Formula	Space group	System	Theory	Remark	Result
SnGe₃Te₄	Cmmm	-	GGA-PBE	-	lattice constant a 8.651 Å; unit-cell edge length b 12.22 Å; length of lattice vector c 4.319 Å; density ρ 6.159 g/cm^3; average nearest-neighbor distance 3.020 Å
MgFe3Se4	P-4m2	no spin	PW91	doubtful: it includes the strain energy of another functional's geometry	relative energy vs. the run started from ferromagnetic order 232.0 meV per Fe atom
ReW₃S₄Se₄	P3m1	+2% biaxial strain in the (0001) plane	r2SCAN+D3(BJ)	-	lattice constant a 3.299 Å; length of lattice vector c 25.06 Å; density ρ 8.306 g/cm^3; average nearest-neighbor distance 2.453 Å; shortest W nearest-neighbour distance 2.427 Å; maximum distance from W to its first-shell neighbors 2.537 Å
Hf₃WO₈	P2/m	-	GGA-PBEsol	-	V/N 12.1 Å3/atom